Simulation summary

crystal  space group  case  theory  remark  result
hexagonal Ca2ZrO3  P63/mmc  -  r2SCANh  -  formation energy -3.04 eV/atom
CsTaWO6  P4122  pair: Ta W  a learned potential  -  lowest two-atom swap energy from a machine-learned potential (MLIP-relaxed cells, no DFT relaxation) -0.06 eV; MLIP energy of the most stable alternative ordering relative to the crystal (smallest cells, or any cell if clearly below the crystal, relaxed with the MLIP but not DFT) -4 meV atom⁻¹
rhombohedral CeLuSb2  R-3m  -  r²SCAN  -  formation energy -1.31 eV/atom
cubic Lu6Zr26C31  Pm-3m  -  r²SCAN  -  highest magnetic moment on any atom 0.02 Bohr magnetons; magnetization 0.01 T; absolute value of the spin polarization at EF 9 %
RbY2AsTe2  P-3m1  -  HSE  -  calculated energy band gap 0.85 eV
tetragonal Co2Ni3Pt6  I4/mmm  -  GGA-PBEsol  -  bulk modulus K 255 GPa
tetragonal Hf2ZnSbAs2  P-4m2  -  LDA  -  mean atomic volume 18.7 Å3/atom
Ba3SrGe2  P21/m  (100) surface  RPBE  on (100), N next to Ba, H to Ge  RPBE energy of NH3 fragments coadsorbed on neighboring sites -0.95 eV